First-principles data

AlF2/W(110); rev-vdW-DF2; shortest bond from adsorbate Al to surface W: 2.61 Å; shortest bond from adsorbate F to surface W: 2.22 Å; longest Al-F bond length within the adsorbate: 1.77 Å
AlMe2Cl adsorbed on bare WC(0001), ending in W, coverage 1.14 per nm², intact; r2SCAN+rVV10 (remark: at best metastable, as a reacted form is lower in r2SCAN+rVV10); shortest bond from adsorbate Al to surface W: 2.71 Å; shortest bond from adsorbate C to surface W: 2.68 Å; shortest bond from adsorbate Cl to surface W: 2.66 Å; largest change in Al-Cl bond length on adsorption: 0.100 Å; largest change in Al-C bond length on adsorption: 0.044 Å; largest change in C-H bond length on adsorption: 0.019 Å
AlMe2Cl adsorbed on bare tetragonal W2N(001), of the β-Mo2N type, molecular adsorption, coverage 0.68 nm⁻²; rev-vdW-DF2 (remark: the surface is metastable, as it has a lower form); shortest bond from adsorbate Al to surface W: 2.60 Å